DFT results

According to HSE06 + transition-state theory with a kT/h prefactor, O vacancy in the vicinity of the a-InGaZn4O7/a-HfO2 interface (2.9 Å into the amorphous InGaZn4O7 from interface 2, total charge 0, reaction: the O vacancy + H2 → 2 H on its cations) (remark: one path at one site in one model; the reactants have a lower arrangement; not checked against measurements) has a log10 of the zero-point-corrected forward rate per second (at 125 °C) of 8.0 and a log10 of the zero-point-corrected forward rate per second (at 400 °C) of 10.3.
According to HSE06 + transition-state theory with a kT/h prefactor, a silicon dangling bond with two O back-bonds and one Si back-bond near the SiO2/Si(110) interface (1.4 Å into the amorphous SiO2 from interface 1, total charge +1, reaction: Si-H + H on an anion → bare Si + H2) (remark: one path at one site in one model; this method missed its lab check) has a log10 of the zero-point-corrected forward rate per second (at 125 °C) of 9.1, a log10 of the zero-point-corrected forward rate per second (at 400 °C) of 10.9, a log10 of the zero-point-corrected reverse rate per second (at 125 °C) of 9.0 and a log10 of the zero-point-corrected reverse rate per second (at 400 °C) of 10.8.
At the r2SCAN+rVV10 + transition-state theory with a kT/h prefactor level, an unsaturated bond on a Si atom bonded to three O atoms, close to the interface of SiO2 on Si0.75Ge0.25(001) strained to match Si (3.6 Å into the amorphous SiO2 from interface 2, total charge 0, reaction: Si-H + HCl → Si-Cl + H2) (remark: one path at one site in one model; not checked against measurements) shows a log10 of the zero-point-corrected forward rate per second (at 125 °C) of -5.9, a log10 of the zero-point-corrected forward rate per second (at 400 °C) of 2.0, a log10 of the zero-point-corrected reverse rate per second (at 125 °C) of -13.3 and a log10 of the zero-point-corrected reverse rate per second (at 400 °C) of -2.3.
According to HSE06 + transition-state theory with a kT/h prefactor, an O vacancy near the interface of amorphous Al2O3 on amorphous In3GaZn2O8 (1.3 Å into the amorphous In3GaZn2O8 from interface 1, total charge +1, reaction: H in the O vacancy → the vacancy + H on a nearby anion) (remark: one path at one site in one model; not checked against measurements) has a log10 of the zero-point-corrected forward rate per second (at 125 °C) of -3.9, a log10 of the zero-point-corrected forward rate per second (at 400 °C) of 3.2, a log10 of the zero-point-corrected reverse rate per second (at 125 °C) of 2.1 and a log10 of the zero-point-corrected reverse rate per second (at 400 °C) of 6.8.
At the RPBE + transition-state theory with a kT/h prefactor level, a regular Al-O bond near the interface of Al2O3 on Ga-terminated GaAs(001) (1.2 Å into the amorphous Al2O3 from interface 1, the upper cation-terminated (001) face of GaAs against Al2O3, total charge 0, reaction: Al-O + H2O → Al-OH + H-O) (remark: one path at one site in one model; not checked against measurements) shows a log10 of the zero-point-corrected forward rate per second (at 125 °C) of 2.3 and a log10 of the zero-point-corrected forward rate per second (at 400 °C) of 6.8.
According to HSE06 + transition-state theory with a kT/h prefactor, regular Zn-O bond near the a-Al2O3/a-InGa3Zn2O8 interface (1.6 Å into the amorphous InGa3Zn2O8 from interface 1, total charge 0, reaction: Zn-O + H2O → Zn-OH + H-O) (remark: one path at one site in one model; the bonds that change differ from those named; not checked against measurements) has a log10 of the zero-point-corrected forward rate per second (at 125 °C) of 3.8, a log10 of the zero-point-corrected forward rate per second (at 400 °C) of 7.7, a log10 of the zero-point-corrected reverse rate per second (at 125 °C) of 8.6 and a log10 of the zero-point-corrected reverse rate per second (at 400 °C) of 10.6.
According to HISS + transition-state theory with a kT/h prefactor, an O vacancy in the near-interface region of crystalline monoclinic HfO2(001) on amorphous SiO2 (2.2 Å into the amorphous SiO2 from interface 1, total charge 0, reaction: Si-Si + H2O → Si-OH + H-Si) (remark: one path at one site in one model; a route with other bond changes is lower; an end point may not be fully relaxed; not checked against measurements) has a log10 of the zero-point-corrected forward rate per second (at 125 °C) of -6.9, a log10 of the zero-point-corrected forward rate per second (at 400 °C) of 1.4, a log10 of the zero-point-corrected reverse rate per second (at 125 °C) of -21.7 and a log10 of the zero-point-corrected reverse rate per second (at 400 °C) of -7.3.
At the r2SCAN + transition-state theory with a kT/h prefactor level, a Si dangling bond back-bonded to three Si atoms near the Si2N2O/Si(001) interface (1.0 Å into the Si from interface 2, total charge -1, reaction: Si-H + H in a bond of the channel → bare Si + H2) (remark: one path at one site in one model; the bonds that change differ from those named; the same calculation in HSE06 missed its lab check) shows a log10 of the zero-point-corrected forward rate per second (at 125 °C) of -11.5 and a log10 of the zero-point-corrected forward rate per second (at 400 °C) of -1.3.
At the RPBE + transition-state theory with a kT/h prefactor level, an Ga3≡N• dangling bond near the SiO2/polar Al0.25Ga0.75N interfaces (0.9 Å into the Al0.25Ga0.75N from interface 2, the N face, (000-1), of Al0.25Ga0.75N against SiO2, total charge 0, reaction: N• + H2 → N-H + H) (remark: one path at one site in one model; a route with other bond changes is lower; a higher saddle may be missing; not checked against measurements) shows a log10 of the zero-point-corrected forward rate per second (at 125 °C) of -4.8, a log10 of the zero-point-corrected forward rate per second (at 400 °C) of 2.7, a log10 of the zero-point-corrected reverse rate per second (at 125 °C) of -6.6 and a log10 of the zero-point-corrected reverse rate per second (at 400 °C) of 1.6.
At the RPBE + transition-state theory with a kT/h prefactor level, O vacancy in the vicinity of the a-InGaZn4O7/a-Al2O3 interface (0.2 Å into the amorphous Al2O3 from interface 1, total charge 0, reaction: the O vacancy + H2 → 2 H on its cations) (remark: one path at one site in one model; not checked against measurements) shows a log10 of the zero-point-corrected forward rate per second (at 125 °C) of 2.6, a log10 of the zero-point-corrected forward rate per second (at 400 °C) of 7.1, a log10 of the zero-point-corrected reverse rate per second (at 125 °C) of -0.8 and a log10 of the zero-point-corrected reverse rate per second (at 400 °C) of 5.0.
At the r2SCAN+rVV10 + transition-state theory with a kT/h prefactor level, a Si dangling bond back-bonded to three Si atoms near the HfSiO4/Si(001) interface (0.6 Å into the Si from interface 1, the upper (001) face of Si against HfSiO4, total charge 0, reaction: Si• + HF → Si-F + H) (remark: one path at one site in one model; the released atom ends up bonded, not free; more than one step, with one saddle converged; not checked against measurements) shows a log10 of the zero-point-corrected forward rate per second (at 125 °C) of -1.0, a log10 of the zero-point-corrected forward rate per second (at 400 °C) of 4.9, a log10 of the zero-point-corrected reverse rate per second (at 125 °C) of 6.2 and a log10 of the zero-point-corrected reverse rate per second (at 400 °C) of 9.2.
At the HISS + transition-state theory with a kT/h prefactor level, a silicon dangling bond back-bonded to three nitrogen atoms near the interface of Si3N4 on polar GaN faces (1.0 Å into the amorphous Si3N4 from interface 2, the N face, (000-1), of GaN against Si3N4, total charge 0, reaction: Si• + HF → Si-F + H) (remark: one path at one site in one model; the released atom ends up bonded, not free; not checked against measurements) shows a log10 of the zero-point-corrected forward rate per second (at 125 °C) of 9.6 and a log10 of the zero-point-corrected forward rate per second (at 400 °C) of 11.2.
At the HSE06 + transition-state theory with a kT/h prefactor level, regular In-O bond near the a-SiO2/a-InGaZnO4 interface (1.8 Å into the amorphous InGaZnO4 from interface 1, total charge 0, reaction: among the atoms of In-O + HF, a step that breaks In-O, In-O, Zn-O, Zn-F, Zn-O and O-H and forms In-O, In-F, Zn-O, Zn-O and O-H) (remark: one path at one site in one model; a more direct path may be much lower; may include a change elsewhere in the stack; not checked against measurements) shows a log10 of the zero-point-corrected forward rate per second (at 125 °C) of 0.5, a log10 of the zero-point-corrected forward rate per second (at 400 °C) of 5.8, a log10 of the zero-point-corrected reverse rate per second (at 125 °C) of -1.2 and a log10 of the zero-point-corrected reverse rate per second (at 400 °C) of 4.8.
According to LC-ωPBE + transition-state theory with a kT/h prefactor, a Si dangling bond (backed by two Si and one Ge) near the interface of HfO2/SiO2 on Si0.5Ge0.5(001) strained to Si (0.6 Å into the Si0.5Ge0.5 from interface 4, the lower (001) face of Si0.5Ge0.5 against SiO2, total charge 0, reaction: Si• + H2 → Si-H + H) (remark: one path at one site in one model; the released atom ends up bonded, not free; more than one step, with one saddle converged; the same calculation in HSE06 missed its lab check) has a log10 of the zero-point-corrected forward rate per second (at 125 °C) of 1.7 and a log10 of the zero-point-corrected forward rate per second (at 400 °C) of 6.5.
According to HSE06 + transition-state theory with a kT/h prefactor, an O vacancy near the interface of SiO2 on the polar faces of GaN (3.0 Å into the amorphous SiO2 from interface 1, the Ga face, (0001), of GaN against SiO2, total charge 0, reaction: Si-Si + H2 → Si-H + H-Si) (remark: one path at one site in one model; may include a change elsewhere in the stack; not checked against measurements) has a log10 of the zero-point-corrected forward rate per second (at 125 °C) of -21.0, a log10 of the zero-point-corrected forward rate per second (at 400 °C) of -6.9, a log10 of the zero-point-corrected reverse rate per second (at 125 °C) of -20.4 and a log10 of the zero-point-corrected reverse rate per second (at 400 °C) of -6.5.
At the HSE06 + transition-state theory with a kT/h prefactor level, a regular C-C bond near the interface of SiO2 on the polar faces of 4H-SiC (model 4) (1.1 Å into the 4H-SiC from interface 1, the Si face, (0001), of 4H-SiC against SiO2, total charge 0, reaction: C-C + HCl → C-Cl + H-C) (remark: one path at one site in one model; more than one step, with one saddle converged; not checked against measurements) shows a log10 of the zero-point-corrected forward rate per second (at 125 °C) of -43.9 and a log10 of the zero-point-corrected forward rate per second (at 400 °C) of -20.4.